Simulation summary

Calculations on tetragonal Ta2Ni (110) deposited on trigonal CaSb2O6 (11-20) with r²SCAN+rVV10 yield a minimum distance across the interface d_min of 2.00 angstrom and an interface dipole Δ of -1.02 eV.